ScYN2 (Pmmn) / PBEsol (remark: without LO-TO splitting) / highest phonon wavenumber at q = 0 (without LO–TO splitting): 575 cm⁻¹
BaSr2Al2MoO9 (P-3m1) / PBEsol / static dielectric constant: 28.3
tetragonal Pt2CuAl3 (P4/mmm) / HSE06 / mean atomic volume: 14.1 A^3/atom
Ag2SnGeTe4 (Fmm2) / optB88-vdW / formation energy from the elements: -0.02 eV per atom